Computed values

* ordered Hf0.5Ti0.5Ge0.5Si1.5, (100) film, about 9 Å thick (on the ordered crystal's own axes): DFT (PBEsol) work function 4.11 eV
* HfVN2 (P-6m2), (11-20) surface, 7.4 Å film: DFT (PBE) work function 3.85 eV
* monoclinic ordered Zr0.5Ti0.5Si (P21/m, #11), (010) facet, 3.7 Å film: DFT-LDA work function 4.26 eV
* hexagonal intermetallic WRh3 (P63/mmc, #194), (0001) facet, 4.3 Å film: BLYP work function 4.80 eV
* orthorhombic iridium nickel silicide (IrNiSi2) (Pmn21, #31), (100) facet, 7.0 Å film: DFT (PBE) work function 4.85 eV
* orthorhombic titanium niobium germanide (TiNbGe4) (F222, #22), (110) facet, 4.4 Å film: DFT (PBE) work function 4.09 eV
* MnP-type PdGe (Pnma, #62), (001) facet, 6.2 Å film: r²SCAN+D3(BJ)-ATM work function 4.44 eV
* TaW2 (Fmmm), (010) surface, 9.2 Å film: DFT (PBE) work function 4.73 eV
* TiNbO4 (Pnc2), (010) surface, 7.0 Å film: DFT (PBE) work function 4.49 eV
* InAlAs2 (P-3m1), (10-10) surface, 10.0 Å film: DFT (PBEsol) work function 5.11 eV
* ReSTe (R3m), sheet, 4 layers: PBE+D3(BJ) (remark: doubtful) work function 4.57 eV
* Heusler Co2MnGa (Fm-3m), (110) surface, 4.0 Å film: DFT (PBEsol) work function 4.68 eV
* rhombohedral cadmium tin arsenide (CdSnAs2) (R-3m, #166), (11-20) facet, 6.0 Å film: optB88-vdW work function 4.63 eV
* PtNiSi2 (Pmc21), (010) surface, 11.7 Å film: optB88-vdW work function 4.70 eV
* rhombohedral ordered SnSe0.5Te0.5 (R-3m, #166), (11-20) facet, 6.5 Å film: HSEsol (remark: doubtful: the step to a band edge, which was taken from another method's bands, may not hold here) work function 4.63 eV
* tetragonal niobium arsenide (NbAs) (I41md, #109), (100) facet, 3.5 Å film: DFT (PBE) work function 4.83 eV
* orthorhombic scandium niobium boride (ScNbB2) (Pmn21, #31), (100) facet, 4.7 Å film: DFT (PBE) work function 3.49 eV
* ZrSnS2Se2, neutral V_Se center in a sheet, 36-atom cell: DFT (r2SCAN) work function 5.62 eV
* B2 ScRh (Pm-3m), (110) surface, 9.0 Å film: DFT (PBEsol) work function 4.11 eV
* rhombohedral lithium molybdenum carbide (LiMoC2) (R-3m, #166), (11-20) facet, 9.2 Å film: DFT-LDA work function 4.88 eV
* rhombohedral titanium chromium carbide (TiCrC2) (R-3m, #166), (11-20) facet, 4.4 Å film: DFT (PBE) (remark: doubtful) work function 4.10 eV
* monoclinic NbW2CN2 (C2, #5), (100) facet, 12.1 Å film: DFT (PBEsol) work function 3.73 eV
* tetragonal nickel mercury silicide (Ni2HgSi) (P4/mmm, #123), (110) facet, 4.0 Å film: DFT (PBE) work function 4.68 eV
* hexagonal tantalum niobium nitride (TaNb2N3) (P-62m, #189), (10-10) facet, 8.9 Å film: DFT (PBE) work function 3.98 eV